We ran HSE06 on a Sc-for-Ga substitution complexed with a Mn-for-Ga substitution (Sc_Ga–Mn_Ga) in GaN (gallium nitride) (charge +1, spin 3/2, about Cs symmetry, nucleus: Sc with 4 N at 2.04 to 2.12 Å, part of the defect, 3.16 Å from the atom with the most spin) and found that its local spin population from Voronoi analysis is 0.005 electrons, its N_s↑ − N_s↓ in the atom's PAW sphere is 0.001 electrons and its d contribution to the site's PAW-sphere spin magnetisation is 0.007 electrons.

When the reaction SiH3Cl* → SiH3* + Cl* on Co/Si-terminated CoSi(100) precovered with 8.5 Cl per nm² (supercell area of 1.17 nm²) is calculated with rev-vdW-DF2 (remark: this method missed its lab check on clean surfaces' barriers; the surface itself rearranges; the layer rearranges into a higher form than its reference, and a lower one may exist; the saddle has no imaginary mode on a rigid slab), the transition-state energy relative to the separately adsorbed products is 1.93 eV.